Calculated properties

[ωB97M-V//r2SCAN+rVV10] octafluorocyclobutane adsorbed on amorphous Al2O3 with 7.2 OH per nm², molecularly adsorbed at 0.90 per nm² (remark: not checked against measurements; one small patch, and a learned potential made the glass; the surface is metastable, as it has a lower form; a bond of the surface opens): adsorption energy, defined as E(adsorbate/surface) − E(surface) − E(free adsorbate) = -0.76 eV
[ωB97M-V//r2SCAN+rVV10] HF on chlorine-terminated monoclinic HfO2(-111) with terminal and bridging Cl densities of 2.3 and 6.9 per nm², coverage 0.76 per nm², reacted: split into F (on Hf) and H (on Cl), 1 F-H bond opened (remark: not checked against measurements; other products may be lower): reactive adsorption energy relative to the gas-phase molecule (negative = exothermic) = -0.75 eV
[LAK on r2SCAN geometries] amorphous mixed oxide of indium, gallium and zinc in the atomic proportions 1:1:4, Zn atom (bonded to 4 O; 3.60 Å from the defect) at an O vacancy (charge 0; the missing O was bonded to 2 Ga and 1 Zn; nearest metals Ga at 1.4 Å, Ga at 1.6 Å, Zn at 1.7 Å, Ga at 3.1 Å and Ga at 3.5 Å) (remark: such values missed their lab check; a learned potential made the glass): C_Q (e²qQ/h) of ⁶⁷Zn = -13.8 MHz
[ωB97M-V//ωB97X-D3(BJ)] gaseous GeMeCl2, name: dichloro(methyl)germanium (remark: not checked against measurements): vertical ionization energy = 8.78 eV, AIE = 7.65 eV, vertical electron affinity = 2.00 eV, AEA = 2.91 eV, first VDE of the corresponding monoanion = 3.50 eV
[r2SCAN-D4/SMD//B3LYP-D4] cleavage of the Ga–P bond by H3PO4 in water for the GaCl2(H2O)-PH2 cluster model of GaP, 3 additional explicit water molecules, 1 M etchant, pathway in which the metal first binds the incoming group (remark: this method missed its lab check; includes the metal's uptake of water; the metal may hold too few waters): Gibbs free energy of the product complex relative to the separated reactants at 25 °C = -21.2 kJ/mol
[r2SCAN+rVV10//rev-vdW-DF2] CH2C(O)CHC(CH2)O adsorbed on Rh(211) (remark: the same calculation in rev-vdW-DF2 missed its lab check; the slab's lower magnetic state isn't used): reaction energy to form it from the gases CH4, H2O and H2 = 4.60 eV
[r2SCAN molecular dynamics] bare Si(100), with buckled dimers (p(2×2)), one impact of a neutral 15 eV Ar atom, incident along the normal, aimed at a point 0.1 Å from the middle of the widest gap between the top atoms, on a line that passes 2.00 Å from Si 1.4 Å below the top and 0.10 Å from Si 2.7 Å below the top, slab at 0 K, depths below the host's highest atom, negative above it (remark: one trajectory, not a mean): depth coordinate of the projectile at time 1.3 fs = -2.19 Å, depth coordinate of the projectile at time 8.9 fs = -1.54 Å, depth coordinate of the projectile at time 16.6 fs = -0.89 Å, depth coordinate of the projectile at time 24.4 fs = -0.24 Å, depth coordinate of the projectile at time 32.8 fs = 0.40 Å, depth coordinate of the projectile at time 46.5 fs = 1.14 Å
[transition-state theory on rev-vdW-DF2//r2SCAN+rVV10 (no better than guessing on published processes)] Si(100)-(2×1), with one H on each dimer atom versus amorphous SiO2 with 4.1 OH per nm², initial uptake of B2H6 with no inhibitor, precursor at 10 Pa (remark: this method missed its lab check on sticking probabilities; first steps on ideal surfaces, not a film's selectivity; one patch of a glass that a learned potential made; the slab has a lower form; this approach missed its lab check on selectivity; uptake on H-terminated Si may be too low): log10 uptake rate ratio (H-terminated Si/SiO2) at 400 °C = -2.9, log10 uptake rate ratio (H-terminated Si/SiO2) at 500 °C = -2.3, log10 uptake rate ratio (H-terminated Si/SiO2) at 600 °C = -1.8
[DFT (r2SCAN)] O-site Cl in amorphous Ga-Zn mixed oxide ([Ga]:[Zn] = 1:1), at an O site with original Ga–O bonds of 1.92 and 1.96 Å and Zn–O bonds of 2.00 and 2.21 Å (remark: a learned potential made the glass; not checked against measurements; one site in one model; the ion has left its site, so it's more like an interstitial near a neutral vacancy; includes a lasting rearrangement of the glass): E_CBM - E(+/-) = -0.49 eV
[r2SCAN-D4//ωB97X-D3(BJ)] the gas-phase dissociative electron attachment e⁻ + GaH(NMe2) → GaH + NMe2⁻ (remark: not checked against measurements): thermochemical threshold at 0 K = 1.29 eV
[transition-state theory on HSE06-D3(BJ)//r2SCAN+rVV10] a-Si3N4 with 4.3 NH2/nm² and 4.3 NH/nm², reaction N-H* + Ru(EtCp)(dmpd) → N-Ru(EtCp)* + Hdmpd (Ru(EtCp)(dmpd) = (2,4-dimethylpentadienyl)(ethylcyclopentadienyl)ruthenium) at a full inhibitor layer of acetic acid (bound by AcOH + NH2* → C2H3O2* + NH3; 4.3 per nm²), less one molecule per cell,, A = 1.16 nm², P = 10 Pa (remark: not checked against measurements; from a constrained structure, not a true saddle; its edge-sharing tetrahedra may be unusually reactive; one patch of a glass that a learned potential made; the slab has a lower form; with estimated vibrations): log10 of the net turnover frequency in s⁻¹ at 150 °C, neglecting competing reactions = -27.3, log10 of the net turnover frequency in s⁻¹ at 250 °C, neglecting competing reactions = -22.3, log10 of the net turnover frequency in s⁻¹ at 350 °C, neglecting competing reactions = -18.8
[DFT (r2SCAN)] Ru [P63/mmc, #194], strained along the (0001) plane normal, no lateral cell relaxation: true stress σ at a tensile strain of 1.2% = 7.81 GPa, true stress σ at a tensile strain of 3% = 18.2 GPa, true stress σ at a tensile strain of 6% = 32.4 GPa
[r2SCAN+rVV10] polar o-phase (Pca21) ZrO2 (101) film with 8 layers of metal ions and vacuum on both sides, c as the polar axis, biaxial strain of +1.5%, OH⁻/H⁺ adsorbed on the positive/negative polar surfaces, 1 each per 38 Å² (remark: not checked against measurements): mean cation–O bond length for 2-coordinate O on the positively polarized surface = 1.99 Å, mean net Bader charge of O coordinated to 2 metal atoms at the positive polar face = -1.23 e, mean cation–O bond length for 3-coordinate O on the positively polarized surface = 2.13 Å, mean net Bader charge of O coordinated to 3 metal atoms at the positive polar face = -1.31 e, mean bond length ⟨d⟩ between OH and its 1 cation neighbour on the face with positive bound charge = 1.95 Å, mean q_Bader of OH bound to 1 cation (P+ surface) = -0.63 e
[rev-vdW-DF2//r2SCAN+rVV10] Mo(110) (clean surface), reaction [C5H4N]* + Ru(EtCp)2 → EtCp* + [C5H4N]Ru(EtCp)* (Ru(EtCp)2 = bis(ethylcyclopentadienyl)ruthenium) at a full inhibitor layer of pyridine (bound by pyridine → C5H4N* + ½ H2; 4.6 per nm²), simulation cell cross-section 1.54 nm² (remark: not checked against measurements; from a constrained structure, not a true saddle): apparent activation energy relative to the separated reactants = 5.52 eV, surface reaction barrier starting from the adsorbed state = 6.18 eV
[LAK on r2SCAN geometries] a-InZnO (In:Zn = 2:1), O atom (bonded to 2 In and 1 Zn; 3.09 Å from the defect) at interstitial H (charge +1; as a hydroxyl; nearest metals In at 2.4 Å, In at 2.7 Å, In at 2.8 Å, In at 2.9 Å and In at 3.3 Å) (remark: such values missed their lab check; a learned potential made the glass): ¹⁷O QCC (C_Q) = 4.88 MHz
[HSE06+rVV10 on r2SCAN+rVV10 geometries] one platinum atom on an unsupported 1T-HfS2 monolayer with two sulfur vacancies, one on each side, at the closest possible distance (remark: the same calculation in r2SCAN+rVV10 missed its lab check): binding energy at the global-minimum site with respect to the free atom, positive if bound = 7.23 eV, energy of the transition state for crossing the sheet, with the free atom as zero = -5.78 eV, ΔE_min (ref. adatom on pristine sheet) = -2.74 eV, saddle-point energy for permeation through the sheet, relative to an adatom on the pristine sheet = -1.29 eV
[B2GP-PLYP-D3(BJ)//ωB97X-D3(BJ)] gas-phase dissociative ionization e⁻ + SiMe2(OiPr) → SiMe2⁺ + OiPr + 2 e⁻ (remark: not checked against measurements): thermochemical threshold at 0 K = 11.56 eV
[DFT (r2SCAN)] substitutional Zr on the Ni sublattice at the Σ9 (221)/[1-10] STGB in CsCl-type NiAl, substituted for the most compressed Ni atom, one solute atom per 0.74 nm² of grain boundary (remark: not checked against measurements; a lower, rearranged form isn't counted): energy change on moving the solute from a substitutional site in bulk NiAl to the segregation site = -0.66 eV
[r2SCAN+rVV10//rev-vdW-DF2] surface decomposition of SiBrI* to SiI* + Br* on the Si termination of Mo3Si(110) (remark: not checked against measurements): reaction energy at infinite separation of the adsorbed species = -0.05 eV
[B2GP-PLYP-D3(BJ)//ωB97X-D3(BJ)] OH⁺ + SnF3 + 2e⁻ fragmentation channel of gas-phase SnF3(OH) under electron impact (remark: not checked against measurements): thermochemical threshold at 0 K = 16.55 eV
[hybrid DFT (HSE06)] wurtzite Al0.75Sc0.25N with 8.33% Ca and 8.33% Zr on the cation sublattice, fully relaxed, single Al28Sc12Zr4Ca4N48 SQS: longitudinal sound velocity v33^D = 8.25 km s⁻¹
[ωB97M-V/SMD//B3LYP-D4] SiF2-Si + H2O2 reaction (aqueous Si-Si oxidation, Si(100) modeled as an edge of the H-terminated Si10 cage), 1 M etchant, +3 explicit H2O, multi-step oxidation (remark: this method missed its lab check; in ωB97M-V/SMD it lies below a neighboring minimum, so is no barrier from that side): first transition-state free energy with respect to infinitely separated reactants (silicon–oxygen bond formation and hydrogen transfer, 25 °C) = 33.3 kJ/mol
[hybrid DFT (HSE06)] anatase TiO2 [I41/amd, #141], N_O, charge 0, spin 1/2, about C2v symmetry, nucleus: N with 3 Ti at 1.98 to 2.07 Å, part of the defect and with the most spin (remark: this charge is never the stable one): ¹⁴N Fermi contact hyperfine constant = 19.5 MHz, ¹⁴N anisotropic hyperfine constant b (A∥ = a + 2b) = 35.9 MHz, e²Qq/h (¹⁴N) = 5.87 MHz, ηQ = 0.04, Voronoi spin population of the atom = 0.840 electrons, site-projected net spin of s character (PAW sphere) = 0.017 electrons
[DFT (r2SCAN)] a-InZnO (In:Zn = 1:1), Zn atom (neighbours O at 1.94, 1.95, 1.97 and 2.03 Å; nearest metal Zn at 2.82 Å; 4.09 Å from the defect) at interstitial H (charge 0; as H on metal; nearest metals Zn at 1.7 Å, In at 2.1 Å, Zn at 2.4 Å, Zn at 2.9 Å and In at 3.0 Å) (remark: a learned potential made the glass; the structure isn't a minimum in HSE06; the isotropic part lacks core polarization; this form is never the stable one in HSE06): ⁶⁷Zn Fermi contact coupling constant = 2.2 MHz, principal ⁶⁷Zn HFCC (smallest in magnitude) = -0.3 MHz, ⁶⁷Zn HFC tensor principal value of intermediate magnitude = 1.6 MHz, ⁶⁷Zn hyperfine principal value (largest in magnitude) = 5.2 MHz